Calculated properties

## Na3GdBr6 in R3, rhombohedral, uniaxial strain ε = +0.75% along [0001]
HSEsol results
calculated bandgap energy: 5.43 eV

## InGaP2 in P3m1, trigonal
PBEsol+D3 results
mean atomic volume: 22.7 A^3/atom

## Pb2TiRuO6 in I4/m, tetragonal
PBE results
formation energy: -1.64 eV/atom

## Ga2AlSb3 in I-4m2, tetragonal, [110]–[001] shear strain: +0.75%
HSE06@PBE results
calculated direct band gap: 0.699 eV

## Ga7AlSb8 in Pmm2, orthorhombic, biaxially strained by -2.4% in the (001) plane, cell otherwise fixed
PBEsol results
hole effective mass mh* harmonically averaged over directions: 0.064 m_0
E(ε) − E(0): 13.60 meV/atom
average in-plane stress (σxx + σyy)/2 (tensile > 0): -3.226 GPa

## Cd3Hg3Zn2Se8 in Cmm2, orthorhombic, (001) plane strained biaxially by +0.8%
PBEsol results
mean atomic volume: 26.9 A^3/atom

## L10 TiGa, uniaxial strain ε = -2.4% along [001]
r2SCAN results
remark: without LO-TO splitting
top zone-centre optical mode: 280 cm-1

## NbCu in P63/mmc, hexagonal
PET-OMat-S (machine-learned potential) results
formation energy: 0.58 eV/atom